* α-quartz SiO<sub>2</sub>(0001) (bare, siloxane-bridged surface, no silanols), etch step (*O)3SiF + HF(g) + NH3(g) → (*O)2SiF2 + *OH + NH3(g) (HF breaking the Si-O back bond, with NH3 as the proton's relay; once the site has reacted with 1 HF), 1.44 nm² surface cell: HSE06-D3(BJ)//r2SCAN+rVV10 (remark: one edge is a state of the slab's back) calculated electronic band gap of the thin slab prior to the step, with surface states included 7.43 eV, energy of the highest occupied state of the initial slab, referenced to vacuum -9.56 eV, lowest unoccupied orbital energy of the initial slab on the absolute vacuum scale -2.13 eV, calculated thin-slab band gap including surface states after the reaction step and removal of any gaseous product 7.14 eV, E<sub>HOMO</sub> − E<sub>vac</sub> of the slab (after the step, any gaseous product desorbed) -9.32 eV, vacuum-aligned lowest unoccupied level of the product slab, free of gaseous products -2.18 eV
* Sc impurity at the coincidence interface of (110)-oriented Mo and (0001)-oriented Ru, solute on the most compressed Mo site, 1 solute per 1.05 nm², 15:16 surface-cell match, 24.7° rotation, Ru strained 3% and 0.9%: r2SCAN meta-GGA (remark: not checked against measurements; an idealized interface, with no sites tried inside the Ru) segregation energy relative to a substitutional site in bulk Mo (negative = favorable segregation) -0.16 eV
* Si-I, substitutional Bi atom complexed with a Si interstitial, μ<sub>tot</sub>(q = +2) = 1 μB, μ<sub>tot</sub>(q = +1) = 0 μB, q = +1 in a metastable atomic configuration: r2SCAN meta-GGA (remark: one charge is never the lowest (negative U); it has rearranged away from the named sites; the pair isn't bound at some charges; this method missed its lab check) (2+/+) double donor level above the valence band 0.19 eV, (2+/+) double donor level below the conduction band 0.59 eV
* AlN(10-10), otherwise clean, reaction B(C2H5)3(g) + NH2* → NH(B(C2H5)2)* + C2H6(g) (exchange with a surface group; the two bonds swap partners) at a surface Al atom, a neighbouring N is H-terminated, 1.23 nm² supercell: r2SCAN+rVV10 (remark: not checked against measurements) energy barrier relative to the adsorbed reactants 1.91 eV, TS energy relative to isolated reactants 0.06 eV, reverse barrier from the adsorbed products 2.39 eV
* monoclinic HfO<sub>2</sub>, substitutional In impurity at the Hf site complexed with the H interstitial, spin-polarized, total moment 0 μB at charge state 0 and 1 μB at charge state -1: r2SCAN + one-dimensional multiphonon theory with HSE06 coupling (remark: one charge is never the lowest (negative U); one charge would lose its carrier to a band; from an extrapolated curve; such values missed their lab check badly, and real capture can be far faster) electron capture cross section by direct multiphonon emission at 300 K for the defect in charge state 0 2.7e-18 cm²
* Sr/W co-substituted Pca2₁ Hf<sub>0.5</sub>Zr<sub>0.5</sub>O<sub>2</sub> (Sr on 6.25% of cation sites, W on 6.25% of cation sites), zero stress, single Hf<sub>14</sub>Zr<sub>14</sub>Sr<sub>2</sub>W<sub>2</sub>O<sub>64</sub> SQS, homogeneous polarization switching via the tetragonal phase: HSE06 on r2SCAN+rVV10 geometries (remark: not checked against measurements) energy barrier to polarisation reversal, ΔE<sub>b</sub> 17.4 meV per formula unit
* zircon (ZrSiO<sub>4</sub>), substitutional La impurity at the Zr site: r2SCAN meta-GGA unpaired electron number in the q = 0 state 1, unpaired electron number in the q = -1 state 0.0
* monoclinic ZrO<sub>2</sub> (P2<sub>1</sub>/c), C interstitial, μ<sub>tot</sub>(q = 0) = 0 μB, μ<sub>tot</sub>(q = -1) = 1 μB, q = 0 in a metastable atomic configuration: r2SCAN meta-GGA (remark: one charge is never the lowest (negative U); such energies were too low in their lab check) E<sub>opt</sub> (vertical), electron photoionization to the conduction band from charge -1 2.64 eV
* ferroelectric LiTaO<sub>3</sub> (R3c), substitutional Au impurity at the Li site: r2SCAN meta-GGA Bader charge of the Au atom in charge state +4 1.70 e, Bader charge of the Au atom in charge state +3 1.44 e, Bader charge of the Au atom in charge state 0 0.53 e
* CuAu-I ordered In<sub>0.5</sub>Ga<sub>0.5</sub>As, substitutional Sn impurity at the In site complexed with an In-site vacancy, ordered alloy, lowest-energy configuration for each charge state: DD-r2SCAN (remark: not checked against measurements) lowest diagonal component of the elastic dipole tensor in its principal axes, for charge state -1 and a Fermi level at the valence band edge (positive if it swells the crystal) -17.2 eV, middle eigenvalue of the elastic dipole tensor, charge state -1, E<sub>F</sub> at the valence band maximum (positive for lattice expansion) -8.8 eV, highest principal component of the elastic dipole tensor, P<sub>max</sub> (charge state -1, Fermi level at the valence band maximum, positive for expansion of the host) -6.0 eV
* wurtzite GaN (P6<sub>3</sub>mc), substitutional Pd impurity at the Ga site, neutral charge state, spin moment 3 μ<sub>B</sub>, orientationally averaged: PBEsol (partly with r2SCAN force constants) + T-matrix and Boltzmann transport (remark: the same calculation in r2SCAN missed its lab check; leaves out scattering by the defect's spin or reorientation) lattice thermal conductivity (LTC) with 1 × 10^17 defects/cm^3 at T = 300 K 224 W/mK, κ<sub>lat</sub>(300 K) at a defect concentration of 1×10¹⁸ cm⁻³ 220 W/mK, κ<sub>L</sub> at 300 K with 1 × 10¹⁹ defects/cm³ 193 W/mK, k<sub>ph</sub> (300 K, defect conc. 1e20 cm⁻³) 116 W/mK, κ<sub>L</sub> at 300 K with 1 × 10²¹ defects/cm³ 46.7 W/mK
* ordered Mg<sub>0.25</sub>Zn<sub>0.75</sub>Se (P-43m), substitutional Cr impurity at the Zn site, ordered phase of the alloy: r2SCAN meta-GGA unpaired electron number in the q = +2 state 2, unpaired electron number in the q = +1 state 3, unpaired electron number in the q = 0 state 4, unpaired electron number in the q = -1 state 5, μ_Cr in the PAW sphere at defect charge state q = +2 2.33 Bohr magnetons, μ_Cr in the PAW sphere at defect charge state q = +1 2.88 Bohr magnetons
* cleavage of the Si-N bond in Si(NHSiH<sub>3</sub>)(NH<sub>2</sub>)<sub>2</sub>-NH<sub>2</sub> (Si3N4 cluster model) by aqueous F⁻ in the presence of NH<sub>4</sub>⁺, associative reaction path, 1 M etchant as a preformed complex, 3 added explicit waters: ωB97M-V/C-PCM//B3LYP-D4 (remark: this method missed its lab check) G<sub>rel</sub> of the reactant complex (RC) at 25 °C, with the infinitely separated reactants set to zero 31.2 kJ mol⁻¹, free energy of the Si–F bond-forming transition state TS1 relative to the isolated reactants at 25 °C 43.5 kJ mol⁻¹, Gibbs free energy of the intermediate (adduct) relative to the separated reactants at 25 °C -12.3 kJ mol⁻¹, ΔG‡(TS2) with respect to the separated reactants for Si–N bond scission at 25 °C 10.7 kJ mol⁻¹, Gibbs free energy change from the separated reactants to the product complex at 25 °C -59.1 kJ mol⁻¹
* c-BN, substitutional Be impurity at the B site complexed with a substitutional C impurity at the N site, most stable configuration of each charge state: HSE06 hybrid DFT (remark: not checked against measurements) hydrostatic strain-induced shift in formation energy for charge state q = 0 at ΔV/V = -1.5% 187 meV, hydrostatic strain-induced shift in formation energy for charge state q = 0 at ΔV/V = +1.5% -187 meV, E<sub>f</sub>(ε) − E<sub>f</sub>(0) for charge state q = 0, biaxial strain ε = -2% in the (001) plane, most favorable orientation 331 meV, E<sub>f</sub>(ε) − E<sub>f</sub>(0) for charge state q = 0, biaxial strain ε = +2% in the (001) plane, most favorable orientation -428 meV, formation enthalpy change of the defect in charge state 0 with uniaxial loading along [110] to -1% strain, preferred orientation 54 meV, formation enthalpy change of the defect in charge state 0 with uniaxial loading along [110] to +1% strain, preferred orientation -126 meV
* the reaction SiH3CH3* → SiH2CH3* + H* on Si-terminated TaSi2(10-12) precovered with 9.2 Cl per nm², 1.53 nm² cell: RPBE//rev-vdW-DF2 (remark: the surface itself rearranges; the layer has a lower arrangement that the search missed; the layer rearranges into a higher form than its reference, and a lower one may exist; may include a further rebuilding of the surface; the layer is metastable; the reactant is unbound in this method, so this means little) energy barrier for the surface reaction from the adsorbed initial state 1.85 eV
* the gas-phase ligand exchange Al(C2H5)2(CH3) + Al(CH3)3 → Al(C2H5)(CH3)2 + Al(C2H5)(CH3)2: CCSD(T)//ωB97X-D3(BJ) (remark: not checked against measurements) enthalpy change of the reaction at 298 K -0.3 kJ mol⁻¹
* amorphous hydrogenated silicon-rich nitride (SiN:H) with 13 atomic percent hydrogen (simulation cell Si<sub>52</sub>N<sub>56</sub>H<sub>16</sub>), reaction Si-H + HBr → Si-Br + H2 of one molecule with one Si-H bond, lowest located in a site search for this bond type: rev-vdW-DF2 on r2SCAN+rVV10 geometries (remark: the same calculation in r2SCAN+rVV10 missed its lab check on reaction energies; the glass is a bond-switching model) energy change on reaction (starting from the free gas and the empty glass, by-product lost to the gas phase, negative if energetically favoured) -1.39 eV
* amorphous InGaZnO<sub>4</sub> bearing 6.9 OH groups per square nanometer, In atom (in C5H8InO3; bonded to 3 O, and to 3 O of the surface) of the adsorbed product of the step O-In(acac)2* + H2O → O-In(OH)(acac)* + Hacac (earlier: In(acac)3 binds at O-H and loses acac as Hacac), at a coverage of 0.86/nm²: HSE06 ΔSCF on r2SCAN+rVV10 geometries (remark: not checked against measurements; one small patch, and a learned potential made the glass; the surface is metastable, as it has a lower form; the product may have lower forms) core-level In 3d5/2 binding-energy shift (relative to In bonded to 6 O in gaseous In(acac)3) -0.59 eV
* ReCl<sub>5</sub> + N<sub>2</sub>H<sub>4</sub> → Re(NH<sub>2</sub>NH)Cl<sub>4</sub> + HCl (gas-phase protonolysis): transition-state theory with Eckart tunneling on PW6B95-D3(BJ)//ωB97X-D3(BJ) (remark: the same calculation in ωB97M-V missed its lab check on rates; overstated, as the saddle lies below the reactants; strong spin-orbit coupling is left out) log₁₀[k<sub>∞</sub>(100 °C)/(cm³ molec⁻¹ s⁻¹)] -9.7, log₁₀[k<sub>∞</sub>(200 °C)/(cm³ molec⁻¹ s⁻¹)] -10.5, log₁₀[k<sub>∞</sub>(300 °C)/(cm³ molec⁻¹ s⁻¹)] -11.2, log₁₀[k<sub>∞</sub>(400 °C)/(cm³ molec⁻¹ s⁻¹)] -11.6
* gaseous AlOF, name: fluorooxoaluminium: G0W0@ωB97X-D3(BJ)//ωB97X-D3(BJ) ionisation energy of occupied level 1, counted from the highest, degenerate levels grouped 10.6 eV
* amorphous Ga-Zn oxide (Ga:Zn = 1:5), O atom (bonded to 5 Zn; 2.47 Å from the defect) at an O vacancy (charge 0; the missing O was bonded to 4 Zn; nearest metals Zn at 1.6 Å, Zn at 1.7 Å, Zn at 1.9 Å, Zn at 2.4 Å and Zn at 3.1 Å): HSE06 on r2SCAN geometries (remark: such values missed their lab check; a learned potential made the glass) ¹⁷O quadrupole coupling constant (C_Q) 2.20 MHz
* an extra Bi atom in amorphous Ni55W45, relaxed from the largest voids, mean over sites: r2SCAN meta-GGA (remark: this method missed its lab check; a learned potential made the glass; other atoms move most in some hops; single hops understate the barrier to diffusion) single-hop diffusion barrier, easiest hop 1.87 eV
* GaF<sub>3</sub>(01-12) surface at a six-coordinate site, ligand transfer F* + TiCl4 → Cl* + TiFCl3, which hands Cl to a top Ga atom (originally bonded to 6 F), 2.01 nm² surface cell: ωB97M-V//r2SCAN+rVV10 (remark: r2SCAN+rVV10 missed its lab check on barriers; a higher saddle may lie on the way; a more strongly bound state lies off this path; the saddle covers only part of the step; the saddle may be that of another motion) E<sub>a</sub>,overall (largest rise from any state to a later one, incl. desorption) 1.25 eV
* rhombohedral Bi2Se3 (R-3m), interstitial K, in the growth that favours it most, with chemical potentials relative to the elements of -2.29 eV for K: r2SCAN+rVV10 with HSE06 band edges + a hydrogenic model with r2SCAN's band mass (remark: a lower state may be missing; not converged with the cell's size; not checked against measurements) defect formation energy at the valence band maximum (q = 0) 1.48 eV